Computed values

A Gd(Li) center in BLiO2 in I-42d was studied in r²SCAN with HSE06 band edges, where its zero phonon line (hole capture at charge 0) equals 6.04 eV, its relaxation energy (hole capture at charge 0) equals 2.03 eV, its mean phonon energy (hole capture at charge 0) equals 86 meV, its classical barrier to nonradiative capture (hole capture at charge 0) equals 1.99 eV, its emission peak if radiative (hole capture at charge 0) equals 4.01 eV and its emission width at 300 K (hole capture at charge 0) equals 1.02 eV.

Within r²SCAN with HSE06 band edges, a v(Cu) center in Cu2O2Sr in I4_1/amd (remark: further charges may be stable) is found to have a unpaired electrons (charge 0) of 1 and a unpaired electrons (charge -1) of 0.00.

A v(Zn) center in BeSe4Zn3 in I-42m (2a (0, 0, 0), allowed μ_i giving the lowest defect ΔH_f) was studied in r²SCAN with HSE06 band edges, where its formation energy with Fermi level at valence band top (charge +2) equals 1.54 eV, its formation energy with Fermi level at valence band top (charge -1) equals 2.45 eV and its formation energy with Fermi level at valence band top (charge -2) equals 3.55 eV.

A neutral Pt vacancy in Sr2Pt3ZnSi4 in P-4m2 (site 1a at 0 0 0, Pt-rich) was studied in r²SCAN, where its formation energy equals 2.05 eV.

Within r²SCAN+rVV10 with HSE06 band edges, a Se(W) center in SSeW in P-6m2 (1d (1/3, 2/3, z) with z = 0.5, growth limit where the defect's ΔH_f is lowest) is found to have a formation energy with Fermi level in mid gap of 3.60 eV.

A Ba(K) center in AsKLi2Se4 in I-42m (in the growth environment that most promotes this defect) was studied in r²SCAN+rVV10 with HSE06 band edges (remark: further charges may be stable), where its formation energy with Fermi level in mid gap equals 0.10 eV.

Within r²SCAN+rVV10 with HSE06 band edges, a Zr(La) center in LaSbSrTe in R3m is found to have a transition level above valence band (+1/0) of 0.90 eV and a transition level below conduction band (+1/0) of 0.01 eV.

Within HSE, an Al(Ge) center in GeMg2P4Sn in I-4 (remark: further charges may be stable) is found to have a transition level above valence band (0/-1) of 0.09 eV and a transition level below conduction band (0/-1) of 2.18 eV.

the (102) Al4CuPdY2 surface in Amm2 (top layer Y, then Al and CuAl and, on the other side, top layer Y, then Al and PdAl) was studied in r²SCAN, where its mean surface energy equals 1.46 J/m² and its mean tensile surface stress averaged over directions equals 2.1 N/m.

Vacancy-mediated titanium diffusion on the indium sublattice in InP (charge state -2) was studied in HSE, where its migration barrier (in all three dimensions) equals 1.58 eV and its top of the highest hop in which the guest moves equals 1.36 eV.

Within r²SCAN+rVV10, the (100) Ag2BaTe2 surface in Pnma (top layer Ba, then Te, from the bulk band edges) is found to have an ionization energy of 3.69 eV.

Within r²SCAN+rVV10 with HSE06 band edges, a Bi(S) center in Bi2La4S9 in Pnma (on the 4c site with fractional coordinates (0.44, 0.25, 0.21)) (remark: further charges may be stable) is found to have an emission width at 300 K (hole capture at charge -1) of 0.34 eV.

Within r²SCAN+rVV10, AuBO3 in P2_1/c is found to have an energy above hull of 87 meV/atom, a cohesive energy of 5.02 eV/atom, a density of 7.33 g/cm³ and a formation energy with spin-orbit coupling of -1.307 eV/atom.

the (110) Si2Th3 surface in P4/mbm (top layer half a plane of Th, then Th) was studied in r²SCAN, where its outer atoms move out from slab middle (Th) equals -0.21 Å.

Within r²SCAN, the (100) MgPdSr surface in Pnma (top layer Sr, then Mg) is found to have an outer atoms move out from slab middle (Sr) of -0.11 Å.

Sc on Hf's site next to Sr on Hf's site in HfZrO4 in Pc (an ordered alloy) was studied in HSE (remark: shallow levels aren't counted), where its lowest stable charge equals -3 e.